Computed values

crystal & symmetry & method & elastic stiffness constant C$_{44}$ [GPa] & VRH Poisson's ratio & speed of sound (longitudinal, polycrystalline) [km/s] & polycrystalline transverse sound velocity [km/s] & Debye temperature Θ$_D$ from the average sound velocity [K] \\
\hline
tetragonal HfZr$_4$C$_4$N & I4/mmm & MACE-MPA-0 (machine-learned potential) & 186.4 & 0.213 & 8.210 & 4.955 & 696.1 \\